{"compound": "N segregant at the Σ11 (113)[1-10] STGB in fcc Ag", "system": "solute concentration at the boundary of 1 atom/0.70 nm²", "method": "RPBE", "remark": "the same calculation in r2SCAN missed its lab check", "solute binding energy at the most stable site relative to an interstitial site in bulk Ag, negative if bound [eV]": -0.26}